Calculated properties

- Sn2In2Ag5 in P-1: r²SCAN field gradient Vzz (In) -1.72 ×10²¹ V/m², field gradient's asymmetry (In) 0.72, quadrupole coupling size (In) 32.2 MHz, highest NQR line (In) 5.13 MHz, field gradient Vzz (Sn) -8.44 ×10²¹ V/m², field gradient's asymmetry (Sn) 0.12
- CoHoC in P42/mmc: r²SCAN field gradient Vzz (Co) -12.1 ×10²¹ V/m², field gradient's asymmetry (Co) 0.09, quadrupole coupling size (Co) 123 MHz, highest NQR line (Co) 26.3 MHz, field gradient Vzz (C) -2.65 ×10²¹ V/m², field gradient's asymmetry (C) 0.05
- Al2GaZr2 in Fdd2: r²SCAN field gradient Vzz (Zr) -2.22 ×10²¹ V/m², field gradient's asymmetry (Zr) 0.55, quadrupole coupling size (Zr) 9.43 MHz, highest NQR line (Zr) 2.69 MHz, field gradient Vzz (Ga) 6.19 ×10²¹ V/m², field gradient's asymmetry (Ga) 0.95
- UTl2Li2Se4 in C2/m: r2SCAN+rVV10 field gradient Vzz (Li) 0.034 ×10²¹ V/m², field gradient's asymmetry (Li) 0.66, quadrupole coupling size (Li) 0.033 MHz, highest NQR line (Li) 0.018 MHz, field gradient Vzz (Tl) 5.21 ×10²¹ V/m², field gradient's asymmetry (Tl) 0.94
- Bi2PtSrBa3 in Immm: r2SCAN+rVV10 field gradient Vzz (Sr) -2.80 ×10²¹ V/m², field gradient's asymmetry (Sr) 0.30, quadrupole coupling size (Sr) 20.7 MHz, highest NQR line (Sr) 3.42 MHz, field gradient Vzz (Bi) -22.3 ×10²¹ V/m², field gradient's asymmetry (Bi) 0.83
- Hf2CuSi2 in C2/m: r²SCAN field gradient Vzz (Cu) -2.10 ×10²¹ V/m², field gradient's asymmetry (Cu) 0.78, quadrupole coupling size (Cu) 11.2 MHz, highest NQR line (Cu) 6.12 MHz
- La3Ca2N4 in C2/m: r²SCAN field gradient Vzz (Ca) -2.65 ×10²¹ V/m², field gradient's asymmetry (Ca) 0.57, quadrupole coupling size (Ca) 2.61 MHz, highest NQR line (Ca) 0.541 MHz
- C14H10ClP in P21: r2SCAN+rVV10 field gradient Vzz (P) -17.1 ×10²¹ V/m², field gradient's asymmetry (P) 0.77, field gradient Vzz (Cl) 23.4 ×10²¹ V/m², field gradient's asymmetry (Cl) 0.12, quadrupole coupling size (Cl) 46.2 MHz, highest NQR line (Cl) 23.2 MHz
- ZnYRbBr6 in P312: r2SCAN+rVV10 field gradient Vzz (Rb) -1.94 ×10²¹ V/m², field gradient's asymmetry (Rb) 0.00, quadrupole coupling size (Rb) 6.28 MHz, highest NQR line (Rb) 3.14 MHz, field gradient Vzz (Y) 0.93 ×10²¹ V/m², field gradient's asymmetry (Y) 0.00
- Cd2Ag2RbCl7 in I4/mmm: r2SCAN+rVV10 field gradient Vzz (Rb) -0.82 ×10²¹ V/m², field gradient's asymmetry (Rb) 0.00, quadrupole coupling size (Rb) 2.65 MHz, highest NQR line (Rb) 1.32 MHz, field gradient Vzz (Ag) 0.69 ×10²¹ V/m², field gradient's asymmetry (Ag) 0.00
- TiSr7N6 in Pbcn: r²SCAN field gradient Vzz (Ti) 2.06 ×10²¹ V/m², field gradient's asymmetry (Ti) 0.14, quadrupole coupling size (Ti) 12.3 MHz, highest NQR line (Ti) 2.63 MHz
- C2H5O3Re in P21/c: r2SCAN+rVV10 field gradient Vzz (Re) 16.8 ×10²¹ V/m², field gradient's asymmetry (Re) 0.29, quadrupole coupling size (Re) 789 MHz, highest NQR line (Re) 233 MHz
- PuCd2Cs3Br9 in P-3m1: r2SCAN+U field gradient Vzz (Cd) 0.44 ×10²¹ V/m², field gradient's asymmetry (Cd) 0.26
- MnCrSrP2 in I-4m2: r²SCAN field gradient Vzz (Sr) -1.72 ×10²¹ V/m², field gradient's asymmetry (Sr) 0.00, quadrupole coupling size (Sr) 12.7 MHz, highest NQR line (Sr) 2.12 MHz, field gradient Vzz (Cr) 2.07 ×10²¹ V/m², field gradient's asymmetry (Cr) 0.00
- Ca2SiS8O28 in P21/c: r²SCAN field gradient Vzz (Ca) 1.87 ×10²¹ V/m², field gradient's asymmetry (Ca) 0.64, quadrupole coupling size (Ca) 1.85 MHz, highest NQR line (Ca) 0.379 MHz, field gradient Vzz (Si) 0.98 ×10²¹ V/m², field gradient's asymmetry (Si) 0.36
- UMn2Na3Se6 in C2/m: r²SCAN field gradient Vzz (Mn) 0.46 ×10²¹ V/m², field gradient's asymmetry (Mn) 0.14, quadrupole coupling size (Mn) 3.65 MHz, highest NQR line (Mn) 1.09 MHz
- Mn4Cu3YbO12 in Im-3: r2SCAN+U field gradient Vzz (Cu) -10.3 ×10²¹ V/m², field gradient's asymmetry (Cu) 0.26, quadrupole coupling size (Cu) 55.0 MHz, highest NQR line (Cu) 27.8 MHz, field gradient Vzz (Mn) -1.29 ×10²¹ V/m², field gradient's asymmetry (Mn) 0.13
- Ta6Sr3Si4O26 in P-62m: r²SCAN field gradient Vzz (Sr) -1.32 ×10²¹ V/m², field gradient's asymmetry (Sr) 0.27, quadrupole coupling size (Sr) 9.76 MHz, highest NQR line (Sr) 1.62 MHz, field gradient Vzz (Ta) -22.1 ×10²¹ V/m², field gradient's asymmetry (Ta) 0.20
- Sr2Pd4GeSb3 in P-4m2: r²SCAN field gradient Vzz (Sr) 1.15 ×10²¹ V/m², field gradient's asymmetry (Sr) 0.46, quadrupole coupling size (Sr) 8.46 MHz, highest NQR line (Sr) 1.39 MHz, field gradient Vzz (Ge) -10.3 ×10²¹ V/m², field gradient's asymmetry (Ge) 0.00
- cubic perovskite cesium manganese trifluoride: r2SCAN+U field gradient Vzz (Cs) 0.00 ×10²¹ V/m², field gradient Vzz (Mn) 0.00 ×10²¹ V/m², field gradient Vzz (F) 7.44 ×10²¹ V/m², field gradient's asymmetry (F) 0.00
- Bi5La in Cmmm: r2SCAN+rVV10 field gradient Vzz (La) -2.04 ×10²¹ V/m², field gradient's asymmetry (La) 0.45, quadrupole coupling size (La) 10.2 MHz, highest NQR line (La) 2.13 MHz
- TcO3F in P21/c: r2SCAN+rVV10 field gradient Vzz (Tc) 7.84 ×10²¹ V/m², field gradient's asymmetry (Tc) 0.70, quadrupole coupling size (Tc) 24.5 MHz, highest NQR line (Tc) 3.91 MHz, field gradient Vzz (F) 10.1 ×10²¹ V/m², field gradient's asymmetry (F) 0.82
- Zn3Sc2La in P4/mmm: r²SCAN field gradient Vzz (La) -15.5 ×10²¹ V/m², field gradient's asymmetry (La) 0.00, quadrupole coupling size (La) 77.3 MHz, highest NQR line (La) 16.6 MHz, field gradient Vzz (Sc) 0.72 ×10²¹ V/m², field gradient's asymmetry (Sc) 0.00
- ThAg2Rb2Te4 in C2/m: r2SCAN+rVV10 field gradient Vzz (Rb) -1.28 ×10²¹ V/m², field gradient's asymmetry (Rb) 0.11, quadrupole coupling size (Rb) 4.12 MHz, highest NQR line (Rb) 2.06 MHz, field gradient Vzz (Ag) 1.68 ×10²¹ V/m², field gradient's asymmetry (Ag) 0.62
- orthorhombic-I zirconium dioxide in Pbca: r²SCAN field gradient Vzz (Zr) 5.17 ×10²¹ V/m², field gradient's asymmetry (Zr) 0.13, quadrupole coupling size (Zr) 22.0 MHz, highest NQR line (Zr) 6.58 MHz
- K7N12Cl in R-3: r²SCAN field gradient Vzz (Cl) -1.13 ×10²¹ V/m², field gradient's asymmetry (Cl) 0.00, quadrupole coupling size (Cl) 2.24 MHz, highest NQR line (Cl) 1.12 MHz
- Ga3RuLa3Ge2 in P-62m: r²SCAN field gradient Vzz (La) 5.55 ×10²¹ V/m², field gradient's asymmetry (La) 0.68, quadrupole coupling size (La) 27.7 MHz, highest NQR line (La) 5.64 MHz, field gradient Vzz (Ru) -2.93 ×10²¹ V/m², field gradient's asymmetry (Ru) 0.00
- LaRuAl4Si2 in P4/mmm: r²SCAN field gradient Vzz (Si) 0.99 ×10²¹ V/m², field gradient's asymmetry (Si) 0.00
- Cr2Rh3Zn in Pmmm: r²SCAN field gradient Vzz (Cr) -1.12 ×10²¹ V/m², field gradient's asymmetry (Cr) 0.04, quadrupole coupling size (Cr) 4.07 MHz, highest NQR line (Cr) 2.04 MHz, field gradient Vzz (Zn) -1.09 ×10²¹ V/m², field gradient's asymmetry (Zn) 0.81
- CdLiFrSe2 in I-4m2: r2SCAN+rVV10 field gradient Vzz (Fr) -4.22 ×10²¹ V/m², field gradient's asymmetry (Fr) 0.00, field gradient Vzz (Li) -0.025 ×10²¹ V/m², field gradient's asymmetry (Li) 0.00, quadrupole coupling size (Li) 0.024 MHz, highest NQR line (Li) 0.012 MHz
- CdSrTlBr5 in C2/c: r2SCAN+rVV10 field gradient Vzz (Tl) 14.3 ×10²¹ V/m², field gradient's asymmetry (Tl) 0.21, field gradient Vzz (Sr) -4.91 ×10²¹ V/m², field gradient's asymmetry (Sr) 0.09, quadrupole coupling size (Sr) 36.2 MHz, highest NQR line (Sr) 6.03 MHz
- SnSrSe2F in P4/nmm: r²SCAN field gradient Vzz (Sr) 1.61 ×10²¹ V/m², field gradient's asymmetry (Sr) 0.00, quadrupole coupling size (Sr) 11.9 MHz, highest NQR line (Sr) 1.98 MHz, field gradient Vzz (Sn) -15.0 ×10²¹ V/m², field gradient's asymmetry (Sn) 0.00